First-principles data

According to HSE, a neutral In vacancy (site 3 of 5) in In5GaN6 (Cm) (36-atom cell) has a calculated largest spacing between adjacent energy levels near the Fermi level of 0.696 eV, a calculated E_gap (HOMO-LUMO) of 0.696 eV, a net spin magnetisation per cell of 3 Bohr magnetons and a largest on-site spin moment of 0.738 Bohr magnetons. According to r²SCAN+D3(BJ), a neutral Sc vacancy (next to 1 As and 5 Te) in Sc3AsTe3 (P21/m) (28-atom cell) has a density of states within about 0.4 eV of the Fermi energy of 0.322 states/eV per atom. According to HSE, Ca6IrAg5 (Cmmm) (remark: doubtful: it includes the strain energy of another functional's geometry) has a heat of formation of -0.25 eV per atom. According to PET-OMat-S (machine-learned potential), a neutral Nb_V center in cubic TiNbVSn (F4̄3m, No. 216) (pure-element reservoirs, 32-atom supercell) has a formation energy of 0.06 eV. At the HSE level, an In_Ge center in monoclinic KGeH₃ (P2₁/m, No. 11) (site fraction 1/6) shows a substitutional energy of 1.20 eV. At the GGA-PBEsol level, the monoclinic CuI₂Br(1 1 0) surface (P2₁/m, No. 11) (11.2 Å thick film) (remark: doubtful: a missing or small moment may come from starting with too little spin, or none) shows a calculated Eg of 0.00 eV. At the HSE level, a (100)-oriented film of SrAu₄ZnIn (thickness ≈ 7 Å, Pt substituted for the outermost Au) shows a calculated Eg of 0.00 eV. At the r²SCAN+D3(BJ) level, a sheet of ThBrCl (P21/m) (1 layer) shows a workfunction of 4.77 eV.